Relaxed structures from a DFT study of the In vacancy at the P core of the 30° Shockley partial in InP (F-43m)

They can include metastable forms and reference structures, such as a clean host or a free molecule. Learned potentials proposed many of the starting structures, and made any amorphous part.

The defect in the dipole's cell (In287P288, charge -3), relaxed in r2SCAN:
575
Lattice="22.3452 -20.4671 0.9988 21.172 20.4671 -0.9253 0 0 16.707" pbc="T T T"
P 13.01 9.767 -0.422
In 15.435 10.615 -0.285
In 30.017 10.87 -0.311
P 17.869 6.326 -0.249
P 25.182 6.415 -0.192
In 20.284 7.19 -0.201
In 27.59 7.306 -0.245
P 20.277 9.754 -0.203
P 27.613 9.876 -0.23
In 22.691 10.613 -0.188
P 15.468 13.183 -0.248
In 17.892 14.036 -0.16
In 25.101 14.024 -0.15
P 22.69 13.169 -0.133
P 17.958 16.596 -0.058
P 24.983 16.573 -0.017
In 20.384 17.468 -0.025
In 27.997 -2.973 0.218
In 11.495 -5.788 0.42
P 32.976 -3.74 0.363
In 32.954 -6.325 0.475
P 9.005 -7.026 0.693
In 35.415 -2.925 0.857
In 6.148 -2.96 0.951
P 6.332 -0.416 1.044
P 42.951 -0.44 1.135
In 4.021 0.489 1.078
In 40.56 0.424 1.188
P 35.618 -0.39 1.292
P 4.4 3.02 1.271
In 6.895 3.761 1.313
P 6.936 6.339 1.414
In 35.925 3.907 1.522
P 35.97 6.456 1.553
In 9.378 7.163 1.58
In 11.8 10.653 1.646
P 11.87 2.838 1.671
P 33.52 3.145 1.692
P 14.234 6.334 1.731
In 31.153 7.346 1.707
P 31.148 9.889 1.746
In 14.268 3.757 1.785
P 28.775 6.417 1.834
In 16.652 7.19 1.826
P 16.649 9.759 1.814
P 19.158 2.957 1.914
P 26.433 2.984 1.948
In 21.569 3.804 1.945
In 28.828 3.856 1.887
P 21.52 6.363 1.893
In 23.932 7.218 1.892
P 23.909 9.772 1.894
In 19.067 10.612 1.882
In 26.32 10.627 1.851
P 19.083 13.175 1.934
P 26.306 13.171 1.915
P 31.268 -0.444 1.974
In 12.202 0.274 1.979
In 21.498 14.033 1.965
P 9.846 -0.71 2.078
P 16.849 -0.445 2.051
P 24.178 -0.438 2.08
In 19.254 0.4 2.057
In 26.574 0.428 2.055
P 21.501 16.592 2.088
In 23.896 17.478 2.103
P 21.929 -3.836 2.22
In 17.032 -2.986 2.219
In 24.337 -2.991 2.24
P 19.526 -17.482 2.306
In 21.936 -16.618 2.26
P 22.012 -14.06 2.333
In 24.431 -13.212 2.337
P 19.593 -7.236 2.316
In 21.998 -6.389 2.308
P 14.652 -3.858 2.283
P 29.237 -3.838 2.339
In 33.508 0.678 2.336
In 17.204 -13.181 2.391
P 24.454 -10.652 2.356
P 17.21 -10.632 2.402
In 19.615 -9.787 2.357
In 26.88 -9.819 2.401
P 26.867 -7.255 2.363
In 14.757 -6.393 2.439
In 29.287 -6.399 2.443
In 9.671 -3.236 2.4
In 31.654 -2.945 2.387
P 31.734 -10.712 2.541
In 12.378 -9.711 2.525
P 12.338 -7.169 2.504
P 34.166 -7.229 2.591
In 7.541 -6.439 2.725
In 36.599 -6.406 2.828
P 36.654 -3.842 2.929
P 7.318 -3.919 2.961
In 39.102 -3.009 3.039
In 7.738 0.393 3.039
P 2.923 -0.431 3.181
In 0.549 0.441 3.21
P 39.365 -0.459 3.263
In 36.976 0.382 3.364
P 8.102 2.92 3.438
P 37.092 2.968 3.575
In 10.591 3.665 3.702
P 10.585 6.27 3.698
In 34.773 7.31 3.653
In 32.379 4.015 3.808
P 32.345 6.543 3.798
In 12.999 7.178 3.801
P 13.007 9.764 3.755
P 15.515 2.942 3.924
P 17.884 6.358 3.931
In 27.558 7.249 3.927
P 27.53 9.798 3.938
In 15.43 10.617 3.892
In 29.932 10.682 3.854
P 15.453 13.187 3.931
P 22.808 2.967 4.04
P 30.038 2.985 3.961
In 17.932 3.793 3.994
In 25.209 3.824 4.028
P 25.153 6.38 3.979
In 20.301 7.208 3.977
P 20.288 9.769 3.971
In 22.704 10.626 3.986
P 22.712 13.185 4.041
In 17.878 14.032 4.027
In 25.126 14.048 4.018
P 20.552 -0.441 4.13
In 22.947 0.412 4.147
In 30.124 0.403 4.099
P 17.918 16.592 4.146
P 27.738 -0.445 4.178
In 15.641 0.381 4.154
P 25.096 16.606 4.161
In 20.332 17.464 4.189
P 18.3 -3.844 4.298
P 25.57 -3.848 4.347
In 13.426 -3.018 4.349
In 20.696 -2.991 4.294
P 13.216 -0.464 4.255
P 23.119 -17.468 4.354
In 18.315 -16.625 4.402
In 25.546 -16.603 4.363
P 25.632 -14.047 4.437
In 20.802 -13.208 4.427
P 20.823 -10.65 4.443
In 23.236 -9.802 4.441
P 23.219 -7.245 4.405
In 18.389 -6.391 4.41
In 25.636 -6.405 4.438
In 27.984 -2.99 4.399
P 18.393 -14.064 4.468
In 28.073 -13.235 4.489
P 28.102 -10.664 4.502
In 16.01 -9.799 4.507
P 16.002 -7.259 4.487
P 11.005 -3.842 4.544
P 32.991 -3.728 4.539
P 13.597 -10.617 4.583
In 30.531 -9.812 4.608
P 30.54 -7.231 4.551
In 11.149 -6.399 4.634
In 32.958 -6.317 4.649
P 8.737 -7.246 4.823
In 35.457 -2.965 5.031
In 6.321 -2.991 5.09
In 33.591 0.672 5.135
P 6.603 -0.439 5.178
In 4.207 0.444 5.236
P 42.864 -0.443 5.35
In 40.48 0.43 5.404
P 4.421 2.999 5.444
P 35.833 -0.463 5.497
In 6.876 3.817 5.506
P 6.933 6.382 5.594
In 35.947 3.916 5.68
P 35.974 6.463 5.733
In 9.379 7.181 5.759
In 11.802 10.661 5.823
P 11.838 2.877 5.888
P 33.559 3.124 5.868
P 14.232 6.345 5.919
In 31.143 7.317 5.913
P 31.135 9.853 5.932
In 14.274 3.769 5.991
In 28.813 3.843 6.031
P 28.761 6.4 6.01
In 16.657 7.201 6.008
P 16.653 9.768 5.99
In 26.321 10.63 6.037
P 19.192 2.968 6.094
P 26.419 2.975 6.121
In 21.598 3.816 6.125
P 21.531 6.373 6.071
In 23.941 7.223 6.069
P 23.91 9.779 6.073
In 19.075 10.618 6.059
P 19.097 13.179 6.108
P 26.309 13.181 6.096
In 21.515 14.039 6.14
P 16.979 -0.449 6.199
P 31.467 -0.372 6.178
In 19.363 0.412 6.213
In 26.536 0.42 6.249
P 24.15 -0.446 6.257
P 21.544 16.597 6.255
In 23.949 17.478 6.268
In 21.916 -16.612 6.448
P 14.69 -3.871 6.421
P 21.928 -3.841 6.395
In 17.081 -3.003 6.375
In 24.335 -2.997 6.418
In 12.098 0.371 6.444
P 19.503 -17.478 6.487
P 22.003 -14.054 6.515
In 24.422 -13.198 6.525
P 24.454 -10.64 6.537
In 19.62 -9.793 6.537
P 19.599 -7.241 6.503
P 26.876 -7.242 6.54
In 22.003 -6.394 6.49
P 29.26 -3.813 6.513
In 17.212 -13.189 6.571
P 17.215 -10.643 6.592
In 26.881 -9.807 6.582
In 14.767 -6.416 6.56
In 29.297 -6.379 6.617
In 31.679 -2.899 6.561
P 31.736 -10.7 6.716
In 12.392 -9.825 6.695
P 12.375 -7.293 6.679
P 34.164 -7.224 6.769
In 9.924 -3.107 6.806
In 7.546 -6.445 6.943
In 36.598 -6.407 7.021
P 7.526 -3.904 7.094
P 36.639 -3.845 7.143
In 39.078 -2.993 7.244
P 2.973 -0.427 7.302
In 0.589 0.438 7.346
In 7.671 0.44 7.338
P 39.297 -0.438 7.495
In 36.908 0.467 7.621
P 8.095 2.966 7.611
P 9.943 -0.639 7.681
P 37.088 3.024 7.77
In 34.766 7.295 7.846
In 10.587 3.718 7.935
P 10.584 6.31 7.881
P 13.014 9.784 7.933
In 32.36 3.927 7.963
P 32.352 6.478 7.979
In 13.005 7.202 7.99
In 29.927 10.671 8.039
P 15.564 2.968 8.102
P 29.997 3.012 8.133
P 17.903 6.384 8.109
In 27.558 7.238 8.109
P 27.528 9.791 8.119
In 15.443 10.625 8.074
P 15.475 13.191 8.109
In 30.173 0.464 8.209
P 22.821 2.971 8.225
In 17.971 3.825 8.17
In 25.222 3.828 8.211
P 25.153 6.383 8.16
In 20.319 7.226 8.155
P 20.298 9.785 8.151
In 22.713 10.636 8.168
P 22.72 13.193 8.222
In 17.901 14.04 8.203
In 25.134 14.048 8.203
P 20.567 -0.435 8.329
P 27.78 -0.429 8.329
In 15.868 0.423 8.307
In 22.957 0.415 8.339
P 17.966 16.6 8.313
P 25.161 16.601 8.316
P 13.538 -0.497 8.353
In 20.396 17.465 8.37
P 23.126 -17.47 8.524
In 25.554 -16.612 8.535
P 18.305 -3.84 8.479
P 25.577 -3.839 8.525
In 20.702 -2.989 8.47
In 18.325 -16.615 8.595
P 25.634 -14.052 8.61
In 20.805 -13.203 8.613
P 20.827 -10.646 8.626
In 23.24 -9.797 8.626
P 23.227 -7.239 8.587
In 18.372 -6.391 8.584
In 25.644 -6.399 8.618
In 13.569 -3.053 8.555
In 27.993 -2.976 8.57
P 18.396 -14.058 8.655
In 28.07 -13.226 8.68
P 28.099 -10.657 8.684
In 15.994 -9.795 8.682
P 15.974 -7.249 8.65
P 30.534 -7.228 8.728
P 11.238 -4.047 8.731
P 32.97 -3.736 8.718
P 13.583 -10.625 8.8
In 30.528 -9.806 8.784
In 11.205 -6.553 8.819
In 32.953 -6.32 8.828
P 8.756 -7.263 9.016
In 6.395 -2.992 9.214
In 35.407 -2.92 9.214
P 6.44 -0.434 9.375
In 4.1 0.46 9.434
P 42.946 -0.441 9.518
P 35.609 -0.386 9.649
In 40.558 0.427 9.557
P 4.417 3.005 9.624
In 6.884 3.814 9.703
P 6.934 6.38 9.78
P 10.047 -0.672 9.935
In 35.92 3.911 9.886
P 35.965 6.461 9.929
In 9.376 7.202 9.946
P 11.905 2.902 10.042
In 11.804 10.668 10.004
P 33.515 3.15 10.055
P 14.257 6.375 10.092
In 31.149 7.329 10.077
P 31.138 9.87 10.119
In 14.309 3.803 10.17
In 28.827 3.848 10.247
P 28.769 6.407 10.194
In 16.676 7.222 10.19
P 16.67 9.788 10.172
In 19.091 10.635 10.242
In 26.337 10.652 10.221
P 31.261 -0.441 10.332
P 19.2 2.981 10.278
P 26.43 2.981 10.307
In 21.603 3.829 10.304
P 21.541 6.387 10.251
In 23.95 7.238 10.252
P 23.926 9.795 10.253
P 19.116 13.197 10.292
P 26.341 13.204 10.274
In 21.539 14.051 10.328
P 17.015 -0.434 10.428
P 24.175 -0.436 10.442
In 12.333 0.366 10.41
In 19.384 0.426 10.422
In 26.572 0.424 10.413
P 21.618 16.609 10.442
In 24.058 17.463 10.46
In 21.936 -16.618 10.629
P 21.927 -3.831 10.577
In 17.114 -2.987 10.577
In 24.337 -2.989 10.595
P 19.525 -17.48 10.667
P 22.011 -14.059 10.695
In 24.431 -13.212 10.707
P 24.454 -10.651 10.718
In 19.614 -9.787 10.713
P 26.865 -7.253 10.724
P 19.597 -7.235 10.673
In 14.762 -6.4 10.744
In 22.001 -6.386 10.664
P 14.742 -3.861 10.659
P 29.231 -3.836 10.695
In 31.647 -2.942 10.742
In 33.501 0.683 10.695
In 17.202 -13.185 10.751
P 17.209 -10.637 10.764
In 26.88 -9.817 10.77
In 29.285 -6.397 10.799
In 10.124 -3.131 10.831
P 31.735 -10.683 10.893
In 12.387 -9.776 10.92
P 34.168 -7.218 10.944
P 12.367 -7.244 10.951
In 7.58 -6.403 11.14
In 36.602 -6.4 11.183
P 7.662 -3.863 11.208
P 36.65 -3.837 11.284
In 7.987 0.397 11.27
In 39.096 -3.008 11.397
P 2.993 -0.44 11.538
P 39.355 -0.457 11.622
In 0.604 0.431 11.565
In 36.968 0.385 11.721
P 8.185 2.928 11.75
P 37.092 2.97 11.935
P 10.599 6.318 12.041
In 34.77 7.328 12.034
In 10.658 3.724 12.117
P 13.018 9.785 12.109
In 32.378 4.024 12.172
P 32.345 6.553 12.172
In 13.015 7.202 12.169
In 29.952 10.758 12.222
P 15.547 2.966 12.285
P 30.037 2.99 12.324
In 17.949 3.82 12.349
P 17.907 6.384 12.289
P 25.168 6.399 12.339
In 20.321 7.232 12.335
In 27.571 7.279 12.285
P 20.314 9.794 12.331
P 27.555 9.833 12.302
In 15.44 10.632 12.251
P 15.464 13.2 12.283
P 22.819 2.98 12.405
In 25.219 3.84 12.387
In 22.732 10.652 12.35
P 22.764 13.213 12.404
In 17.89 14.04 12.377
In 25.188 14.079 12.392
P 20.573 -0.428 12.534
P 27.732 -0.441 12.54
In 15.727 0.399 12.479
In 22.963 0.424 12.523
In 30.119 0.408 12.459
P 17.944 16.599 12.486
P 25.329 16.637 12.517
In 20.368 17.462 12.512
P 13.366 -0.428 12.57
P 23.142 -17.475 12.71
In 25.574 -16.625 12.727
P 18.315 -3.834 12.682
P 25.565 -3.843 12.707
In 13.437 -2.985 12.694
In 20.706 -2.981 12.66
In 18.314 -16.621 12.762
P 18.391 -14.06 12.828
P 25.643 -14.063 12.797
In 20.8 -13.203 12.785
P 20.82 -10.645 12.802
In 23.233 -9.795 12.799
P 15.998 -7.247 12.815
P 23.215 -7.238 12.764
In 18.385 -6.382 12.761
In 25.633 -6.401 12.798
In 27.981 -2.987 12.757
In 28.084 -13.246 12.877
P 28.106 -10.672 12.869
In 16.005 -9.783 12.861
P 30.539 -7.228 12.907
P 32.986 -3.727 12.892
P 13.593 -10.598 13
In 30.531 -9.808 12.97
In 32.957 -6.315 13.005
In 11.177 -6.154 13.001
P 11.039 -3.626 13.103
P 8.792 -7.164 13.226
In 6.641 -2.972 13.388
In 35.45 -2.965 13.384
P 6.792 -0.421 13.454
In 33.586 0.674 13.493
In 4.339 0.405 13.571
P 42.878 -0.444 13.684
In 40.492 0.431 13.749
P 4.471 2.969 13.795
P 35.826 -0.464 13.851
In 6.948 3.718 13.873
In 35.948 3.92 14.038
P 6.962 6.312 13.954
P 35.978 6.466 14.097
In 9.389 7.174 14.119
P 11.839 2.748 14.184
P 33.561 3.125 14.225
In 11.802 10.66 14.179
In 11.322 -0.014 14.275
In 14.203 3.717 14.339
P 14.237 6.321 14.266
In 31.147 7.373 14.277
P 16.657 9.767 14.344
P 31.145 9.916 14.299
In 28.818 3.868 14.39
P 21.54 6.381 14.429
P 28.773 6.431 14.367
In 16.646 7.195 14.363
In 23.951 7.24 14.429
P 23.938 9.798 14.435
In 19.076 10.62 14.413
In 26.352 10.667 14.409
P 31.465 -0.372 14.534
P 19.182 2.971 14.454
P 26.426 2.99 14.48
In 21.589 3.821 14.485
P 19.103 13.182 14.458
P 26.368 13.221 14.478
In 21.521 14.044 14.485
In 23.991 17.48 14.55
P 16.936 -0.442 14.596
P 24.151 -0.437 14.634
In 19.317 0.415 14.601
In 26.537 0.432 14.614
P 21.573 16.603 14.576
P 19.513 -17.478 14.838
In 21.927 -16.617 14.797
In 21.993 -6.386 14.847
P 14.674 -3.842 14.797
P 21.925 -3.832 14.765
In 17.049 -2.989 14.751
In 24.333 -2.989 14.78
P 22.007 -14.057 14.866
In 17.21 -13.172 14.928
In 24.425 -13.201 14.874
P 17.21 -10.625 14.949
P 24.455 -10.642 14.888
In 19.614 -9.78 14.892
In 26.882 -9.809 14.941
P 19.587 -7.228 14.863
P 26.875 -7.243 14.896
In 14.765 -6.371 14.878
P 29.26 -3.814 14.868
In 31.679 -2.9 14.918
In 29.297 -6.381 14.975
P 31.737 -10.705 15.073
In 12.371 -9.679 15.08
P 34.165 -7.225 15.121
P 12.351 -7.139 15.057
In 7.617 -6.373 15.387
In 36.598 -6.406 15.371
P 36.643 -3.845 15.488
In 39.083 -2.994 15.579
P 3.004 -0.427 15.61
P 7.509 -3.81 15.675
In 7.775 0.246 15.742
In 0.613 0.433 15.668
P 39.301 -0.441 15.835
In 36.913 0.463 15.969
P 8.149 2.82 15.98
P 37.095 3.018 16.119
In 10.629 3.655 16.2
P 10.587 6.267 16.229
In 34.764 7.329 16.193
In 32.364 3.94 16.314
P 32.358 6.492 16.325
In 12.999 7.179 16.324
P 9.561 -3.313 16.368
P 15.477 2.847 16.44
P 13.131 -0.692 16.532
P 30.002 3.021 16.484
In 17.878 3.748 16.515
P 9.787 -1.104 16.581
In 15.506 0.234 16.618
In 30.178 0.471 16.563
P 22.823 2.982 16.581
In 25.227 3.852 16.565
P 20.534 -0.43 16.709
P 27.788 -0.426 16.684
In 22.931 0.423 16.706
In 20.681 -2.984 16.836
P 23.141 -17.474 16.87
In 18.329 -16.613 16.943
In 25.572 -16.619 16.865
P 23.224 -7.238 16.937
In 18.349 -6.379 16.945
P 18.282 -3.828 16.853
P 25.581 -3.837 16.88
In 13.214 -3.29 16.881
P 18.398 -14.055 17.003
P 25.643 -14.059 16.952
In 28.087 -13.254 17.018
In 20.806 -13.2 16.96
P 28.105 -10.678 17.033
P 20.826 -10.644 16.975
In 15.992 -9.755 17.038
In 23.239 -9.795 16.974
P 15.948 -7.213 17.009
In 25.641 -6.396 16.97
P 13.582 -10.588 17.138
In 30.53 -9.817 17.141
P 30.536 -7.236 17.083
